{"formula": "In2S3", "sg": "Cc", "xc": "PBE+D3(BJ)", "hole mass (harmonic mean over directions) [m_e]": 0.633}
{"formula": "MgO (magnesium oxide)", "sg": "P63mc, no. 186", "xc": "LAK", "hole mass (harmonic mean over directions) [m_e]": 1.181}
{"formula": "Al3N7Sc4", "sg": "R-3m, no. 166", "case": "-2% biaxial strain in the (0001) plane", "xc": "DFT-PBEsol", "hole mass (harmonic mean over directions) [m_e]": 0.483, "energy relative to the unstrained cell [meV/atom]": 14.63, "mean in-plane stress, positive in tension [GPa]": -11.92}
{"formula": "Hf2Li6Se7", "sg": "C2/c, no. 15", "xc": "DFT-PBE", "remark": "doubtful", "hole mass (harmonic mean over directions) [m_e]": 0.627}
{"formula": "In6PAs5", "sg": "P3m1", "xc": "DFT (r2SCAN)", "remark": "doubtful: the gap is so narrow that the bands may be inverted", "hole mass (harmonic mean over directions) [m_e]": 0.051}
{"formula": "Ba3O9Ti2Zr", "sg": "Amm2, no. 38", "xc": "DFT-PBE", "hole mass (harmonic mean over directions) [m_e]": 1.481}
{"formula": "ordered AlP0.5Sb0.5", "sg": "R3m, no. 160", "case": "+2.4% shear strain between [1-100] and [11-20]", "xc": "DFT-PBEsol", "hole mass (harmonic mean over directions) [m_e]": 0.224, "energy relative to the unstrained cell [meV/atom]": 1.879, "shear stress [GPa]": 0.928}
{"formula": "Al2O3 (alumina)", "sg": "R-3, no. 148", "case": "-1% uniaxial strain along [0001]", "xc": "PBE+D3(BJ)", "remark": "doubtful", "hole mass (harmonic mean over directions) [m_e]": 1.596}
{"formula": "Cs2RbTaO8", "sg": "I-42m", "xc": "DFT (LDA)", "remark": "doubtful", "hole mass (harmonic mean over directions) [m_e]": 5.657}
{"formula": "ordered In0.8Ga0.2P", "sg": "R3m, no. 160", "xc": "DFT (r2SCAN)", "hole mass (harmonic mean over directions) [m_e]": 0.187}
{"formula": "AlO6Sc3", "sg": "R3, no. 146", "case": "on the lattice of AlIn3O6", "xc": "DFT-PBE", "remark": "doubtful", "hole mass (harmonic mean over directions) [m_e]": 1.264}
{"formula": "SnSi3C4", "sg": "P-43m", "case": "+1% biaxial strain in the (111) plane, other dimensions held", "xc": "DFT-PBEsol", "hole mass (harmonic mean over directions) [m_e]": 0.602, "energy relative to the unstrained cell [meV/atom]": 3.591, "mean in-plane stress, positive in tension [GPa]": 4.970}